First-principles data

DFT (r2SCAN) run on Rb2O2 [Cmce, #64] finished: mean Bader charge (Rb) = 0.82 e, mean Bader charge (O) = -0.82 e
r2SCAN+rVV10 run on In2K3RbBr6 [C2/m, #12] finished: mean Bader charge (Rb) = 0.83 e, mean Bader charge (K) = 0.84 e, mean Bader charge (In) = 0.72 e, mean Bader charge (Br) = -0.80 e
DFT (r2SCAN) run on Al3V8 [C2/m, #12] finished: mean Bader charge (V) = 0.04 e, mean Bader charge (Al) = -0.10 e
DFT (r2SCAN) run on PrB4 [P4/mbm, #127] finished: mean Bader charge (Pr) = 1.64 e, mean Bader charge (B) = -0.41 e
DFT (r2SCAN) run on Ho5Pt3 [P63/mcm] finished: mean Bader charge (Ho) = 1.35 e, mean Bader charge (Pt) = -2.21 e
DFT (r2SCAN) run on AlCoLa4 [P2_1/m, #11] finished: mean Bader charge (La) = 0.79 e, mean Bader charge (Co) = -1.61 e, mean Bader charge (Al) = -1.56 e
DFT (r2SCAN) run on LiYHfS4 [Imma] finished: mean Bader charge (Li) = 0.90 e, mean Bader charge (Y) = 2.04 e, mean Bader charge (Hf) = 2.29 e, mean Bader charge (S) = -1.31 e
r2SCAN+rVV10 run on PaNBr [R-3m, #166] finished: mean Bader charge (Pa) = 2.31 e, mean Bader charge (N) = -1.67 e, mean Bader charge (Br) = -0.65 e